Computed values

cyclo[C(CH$_{2}$)CCCHCH(O)](ads) on Ir(100)
functional: RPBE//rev-vdW-DF2
remark: the same calculation in rev-vdW-DF2 missed its lab check
formation energy E$_{f}$ with respect to gaseous CH$_{4}$, H$_{2}$O and H$_{2}$: 8.94 eV

adsorbed CCCHCO on Rh(100)
functional: r²SCAN+rVV10//rev-vdW-DF2
remark: the same calculation in rev-vdW-DF2 missed its lab check
formation energy E$_{f}$ with respect to gaseous CH$_{4}$, H$_{2}$O and H$_{2}$: 5.23 eV